HSE06 run on α-GaN, Al_{Ga}-Mn_{Ga}, charge 0, spin 2, about Cs symmetry, nucleus: Ga with 4 N at 1.95 Å, 3.18 Å from the atom with the most spin, mean of 2 alike (remark: the isotropic part lacks core polarization) finished: principal ⁶⁹Ga hyperfine value (smallest in size) = 13.5 MHz, principal ⁶⁹Ga hyperfine value (middle in size) = 14.3 MHz, principal ⁶⁹Ga hyperfine value (largest in size) = 16.4 MHz